## C12H14Cl4N2O2U in P-1, No. 2
r2SCAN+rVV10 results
nearest-neighbour bond length d(N–H): 1.02 angstrom
nearest-neighbour bond length d(H–C): 1.08 angstrom
shortest C–C bond length: 1.37 angstrom
nearest-neighbour bond length d(U–O): 1.78 angstrom
nearest-neighbour bond length d(H–Cl): 2.32 angstrom
nearest-neighbour bond length d(U–Cl): 2.65 angstrom